1. Ni3Al4 (C2/m), -2% uniaxial strain along [010]: DFT (PBE) density of states within about 0.2 eV of the Fermi level 0.480 states/eV per atom
2. SrHf5 intermetallic (P2/m, No. 10): r2SCAN meta-GGA density of states within about 0.2 eV of the Fermi level 1.145 states/eV per atom
3. CuPt7 (Fm-3m), +1% uniaxial strain along [110]: DFT (PBEsol) density of states within about 0.2 eV of the Fermi level 1.207 states/eV per atom, energy relative to the unstrained cell 1.023 meV/atom, uniaxial stress, positive in tension 2.212 GPa
4. CGeSi2 (Cm, No. 8), (010) plane strained biaxially by -2.4%: DFT (PBE) density of states within about 0.2 eV of the Fermi level 0.109 states/eV per atom, mean in-plane stress, positive in tension -6.891 GPa
5. manganese vanadium phosphide (MnVP2) (P-3m1, No. 164): DFT (PBE) density of states within about 0.2 eV of the Fermi level 0.727 states/eV per atom, mean Fermi velocity 2.398 10⁵ m/s, spin polarisation near the Fermi level -5.20 %, largest spin moment on one atom 1.832 μB
6. ClFe2P, atomically thin sheet, ε_xx = +1%, other strain components zero, x ∥ shortest lattice vector: LDA (VWN) density of states within about 0.2 eV of the Fermi level 0.843 states/eV per atom, spin polarisation near the Fermi level -22.20 %, largest spin moment on one atom 1.976 μB
7. PdPtNi6 intermetallic (Pmm2, No. 25), spins antiparallel between neighbouring (100) planes: DFT (PBEsol) density of states within about 0.2 eV of the Fermi level 2.717 states/eV per atom, largest spin moment on one atom 0.308 μB, energy relative to the ferromagnetic start 53.07 meV per Ni atom
8. barium bismuth niobium oxide (Ba2BiNbO6) (P4/mmm, No. 123): rSCAN density of states within about 0.2 eV of the Fermi level 0.124 states/eV per atom
9. HfNSi (Cmmm, No. 65): vdW-DF-cx density of states within about 0.2 eV of the Fermi level 0.514 states/eV per atom
10. gold antimonide (AuSb4) (Ccce, No. 68): DFT (PBE) (remark: doubtful) density of states within about 0.2 eV of the Fermi level 0.436 states/eV per atom
11. Heusler AlRu2Ti: r2SCAN meta-GGA density of states within about 0.2 eV of the Fermi level 0.857 states/eV per atom, mean Fermi velocity 3.435 10⁵ m/s, shear modulus (Hill average) 100.7 GPa, Young's modulus (Hill average) 263.3 GPa, elastic constant C11 364.9 GPa, elastic constant C12 158.5 GPa
12. copper zinc oxide (CuZn2O3) (I-4m2, No. 119): r²SCAN+rVV10 density of states within about 0.2 eV of the Fermi level 0.348 states/eV per atom, spin polarisation near the Fermi level -97.33 %, largest spin moment on one atom 0.610 μB
13. strontium niobium titanium oxide (Sr2NbTiO6) (P4/mmm, No. 123), biaxially strained by +1% in the (001) plane, cell otherwise fixed: PW91 density of states within about 0.2 eV of the Fermi level 0.219 states/eV per atom
14. yttrium chromium germanide (YCrGe3) (P63/mmc, No. 194): WC density of states within about 0.2 eV of the Fermi level 0.354 states/eV per atom, spin polarisation near the Fermi level -49.35 %, largest spin moment on one atom 1.385 μB
15. manganese aluminum antimonide (Mn2AlSb) (P21, No. 4), +2% [001] uniaxial strain, lateral dimensions fixed: DFT (PBEsol) density of states within about 0.2 eV of the Fermi level 0.566 states/eV per atom, spin polarisation near the Fermi level -32.65 %, largest spin moment on one atom 2.502 μB
16. Cr3MnSi4 (R3), -1.6% biaxial strain in the (0001) plane: DFT (PBE) density of states within about 0.2 eV of the Fermi level 0.974 states/eV per atom, spin polarisation near the Fermi level 11.64 %
17. ZrTiNi2Si4 (Pm): WC density of states within about 0.2 eV of the Fermi level 0.326 states/eV per atom
18. BaPb intermetallic (Cmcm, No. 63): DFT (PBEsol) density of states within about 0.2 eV of the Fermi level 0.430 states/eV per atom
19. TiMoCo4 (F-43m): AM05 density of states within about 0.2 eV of the Fermi level 1.705 states/eV per atom
20. titanium iridium nickel silicide (Ti2IrNiSi4) (Pm, No. 6): DFT (PBEsol) density of states within about 0.2 eV of the Fermi level 0.469 states/eV per atom
21. Cl2F4K2Re (P4/mmm, No. 123): DFT (PBE) (remark: doubtful) density of states within about 0.2 eV of the Fermi level 0.358 states/eV per atom
22. Cd3S2SnTe2 (P4/mmm, No. 123), 0.5 GPa: DFT-LDA density of states within about 0.2 eV of the Fermi level 0.215 states/eV per atom
23. 4H hexagonal Ag, initial space group P63/mmc: SCAN density of states within about 0.2 eV of the Fermi level 0.260 states/eV per atom, mean Fermi velocity 14.26 10⁵ m/s
24. WPI (P-6m2): r2SCAN meta-GGA density of states within about 0.2 eV of the Fermi level 0.528 states/eV per atom
25. LiLaZn4Ge4 (P4mm), -1.5% uniaxial strain along [110]: DFT (PBEsol) density of states within about 0.2 eV of the Fermi level 0.187 states/eV per atom, energy relative to the unstrained cell 0.496 meV/atom, uniaxial stress, positive in tension -0.925 GPa
26. cobalt nickel silicide (CoNiSi4) (R-3m, No. 166), (0001) plane strained biaxially by +1%: DFT-LDA density of states within about 0.2 eV of the Fermi level 0.187 states/eV per atom, energy relative to the unstrained cell 3.018 meV/atom, mean in-plane stress, positive in tension 3.742 GPa
27. MoAg intermetallic (Cmmm, No. 65), sheared by +0.75% between the [010] and [100] axes: DFT (PBEsol) density of states within about 0.2 eV of the Fermi level 0.672 states/eV per atom, mean Fermi velocity 5.651 10⁵ m/s, energy relative to the unstrained cell 0.397 meV/atom, shear stress 1.046 GPa
28. orthorhombic PtSi: r2SCAN meta-GGA density of states within about 0.2 eV of the Fermi level 0.215 states/eV per atom, shear modulus (Hill average) 75.70 GPa, Young's modulus (Hill average) 200.3 GPa
29. Au2In3Sn intermetallic (R3m, No. 160), uniaxial strain ∥ [1-100]: +1.5%: WC density of states within about 0.2 eV of the Fermi level 0.357 states/eV per atom
30. FeCo3PdNi3 intermetallic (P-4m2, No. 115), uniaxial strain ∥ [001]: -1.2%: DFT (PBEsol) density of states within about 0.2 eV of the Fermi level 1.117 states/eV per atom, spin polarisation near the Fermi level -69.09 %, largest spin moment on one atom 2.576 μB
31. L12 NbRh3: DFT (PBEsol) density of states within about 0.2 eV of the Fermi level 0.550 states/eV per atom, mean Fermi velocity 5.360 10⁵ m/s, shear modulus (Hill average) 165.5 GPa, Young's modulus (Hill average) 415.7 GPa, elastic constant C11 447.1 GPa, elastic constant C12 202.6 GPa
32. Fe2PtNi intermetallic (Pmmm, No. 47), (010) plane strained biaxially by -0.8%: LAK density of states within about 0.2 eV of the Fermi level 0.526 states/eV per atom, mean Fermi velocity 5.096 10⁵ m/s, spin polarisation near the Fermi level -52.58 %, largest spin moment on one atom 3.081 μB